Calculated properties

Calculations on scission of surface-bound CHCCHCH(O)CC into surface-bound CHCCHCHO and C2 on Rh(100) with rev-vdW-DF2 (remark: this method missed its lab check; the saddle has no imaginary mode on a rigid slab) yield an intrinsic activation energy of the surface step, from the adsorbed reactant of 0.97 eV. With ωB97M-V/SMD//B3LYP-D4, we obtain for TS2 for cleavage of the Ti–O bond of the TiO2 model cluster Ti(OH)3-OTi(OH)3 by HF in water (no further explicit waters, etchant at 1 mol/L, a path on which the metal first binds the new group; at this point: 2 H transfers) a Wiberg index of the scissile Ti–O bond to the leaving group of 0.62, a charge of the central Ti in Knizia's intrinsic atomic orbital scheme of 1.48 e and an IAO charge on the leaving O of -0.81 e. Calculations on an O atom (bonded to 1 In and 2 Ga at 1.79 to 2.12 Å) in amorphous InGaO_x (In/Ga = 1/2) (undefected host, quenched structure no. 7) with HSE06 on r²SCAN geometries (remark: such values missed their lab check; a learned potential made the glass) yield a ¹⁷O quadrupole coupling constant (C_Q) of 5.23 MHz. Calculations on the Zn-Fe pair (Zn_Ga–Fe_Ga) in hexagonal gallium nitride (charge -1, spin 5/2, about Cs symmetry, nucleus: Fe with 4 N at 1.92 to 1.98 Å, part of the defect and with the most spin) with r²SCAN on HSE06 geometries (remark: transition-metal guests' couplings missed their lab check; the orbital term is left out, and may be large) yield a ⁵⁷Fe isotropic HFC constant of -10.7 MHz and an axial component T of the ⁵⁷Fe hyperfine tensor (A∥ = a_iso + 2T) of -0.13 MHz. With binary-encounter-Bethe (BEB) theory on G0W0 levels//ωB97X-D3(BJ), we obtain for gaseous Mo(CO)(N2) (name: carbonyl(dinitrogen)molybdenum) (remark: not checked against measurements; a ground state's spin is unsure) a σ_ion (total, electron impact, 50 eV) of 13.2 Å², a σ_ion (total, electron impact, 70 eV) of 13.8 Å², a σ_ion (total, electron impact, 100 eV) of 13.4 Å², a σ_ion (total, electron impact, 200 eV) of 10.8 Å², a σ_ion (total, electron impact, 500 eV) of 6.44 Å² and a σ_ion (total, electron impact, 1000 eV) of 3.93 Å². Calculations on Al(CH3)2Cl(ads) → Al(CH3)2(ads) + Cl(ads) on Al-terminated RuAl(100) at an Cl precoverage of 5.6 nm⁻² (cell cross-section 1.07 nm^2) with harmonic transition-state theory on rev-vdW-DF2 (remark: this method missed its lab check on clean surfaces' barriers; the search may have missed a lower arrangement of the layer; only an estimate, as no saddle converged; may be too fast, as any rise to the separated fragments isn't counted) yield a log10 kf(200 °C) in s⁻¹ of 1.5, a log10 kf(300 °C) in s⁻¹ of 3.5 and a log10 kf(400 °C) in s⁻¹ of 4.9. Calculations on a C atom (bonded to 3 H and C; one of 3 alike) of intact adsorbed (2,4-dimethylpentadienyl)(ethylcyclopentadienyl)ruthenium on uncovered (0001) face of ruthenium (surface coverage 0.99 nm⁻²) with PBEsol ΔSCF on r²SCAN+rVV10 geometries (remark: not checked against measurements; partly dissociated, with a bond stretched by over 18%) yield a core-level C 1s binding-energy shift (relative to C bonded to 3 H and C in gaseous Ru(EtCp)(dmpd), C-C 1.50 Å, after adding the adsorbate-free surface's work function) of -0.11 eV. Calculations on a substitutional K impurity at the Al site in ordered In0.5Al0.5P (P-4m2, No. 115) with HSE06 yield a ZPL position for electron capture by a center of charge -1 of 1.18 eV, a Franck–Condon relaxation energy on electron trapping by the -1 charge state of 0.26 eV, an average phonon energy ⟨ħω⟩ for electron trapping at a defect of charge -1 of 33 meV, a lower bound on the HR factor for electron capture at charge -1 of 7.9, a classical barrier height Eb for radiationless electron capture at defect charge -1 of 0.81 eV and a PL peak position for radiative electron capture by the -1 charge state of 0.92 eV. With HSE06 (relaxed in HSE06), we obtain for an interstitial O2 molecule in amorphous In-Ga-Zn oxide (In:Ga:Zn = 3:1:2) (average over sites adjacent to voids) (remark: a learned potential made the glass; not checked against measurements, and a related check on crystals missed) a U_eff of 0.13 eV. Calculations on phosphorus vacancies in zincblende aluminum phosphide (F-43m, No. 216) (defect charge of +3) with PBEsol (partly with r²SCAN force constants) + T-matrix (remark: not checked against measurements; the defect's scattering is probably a little low; a charged defect's resonance can depend on the cell's size; a lower structure may have been missed; this charge state may not be the stable one) yield a lowest phonon scattering resonance frequency (sharp or broad) from phase-shift analysis of 3.7 THz. Calculations on the gas-phase dissociative electron attachment e⁻ + Ge(Me-amd)2 → Ge(Me-amd)⁻ (rearranged) + Me-amd (Me-amd: N,N'-dimethylacetamidinato) with r²SCAN-D4//ωB97X-D3(BJ) (remark: not checked against measurements) yield a thermodynamic threshold (T = 0 K) of 2.78 eV. With rev-vdW-DF2, we obtain for the Al(CH3)3* → Al(CH3)2* + CH3* step on acac-precovered Mo(110) (2.3 acac nm⁻²) (1.75 nm² cell, acac: acetylacetonate) (remark: this method missed its lab check on clean surfaces' barriers; the layer has a lower arrangement that the search missed) an intrinsic activation energy of the surface step, from the adsorbed reactant of 0.20 eV and an apparent activation energy relative to the gas-phase reactant of -0.91 eV.